Simulation summary

Q: What does HSE06 give for a Ge<sub>As</sub> center in ScAsTe (space group P4/nmm, No. 129) (1 in 8)?
A: The density of electronic states g(E) within roughly 0.4 eV on either side of the Fermi level is 0.246 states/eV per atom.

Q: What does HSE06 give for the (11-20) surface plane of Ir<sub>2</sub>Co<sub>3</sub>Ag intermetallic (space group P3m1, No. 156) (6.6 Å film)?
A: The calculated band gap E<sub>g</sub> is 0.0 eV.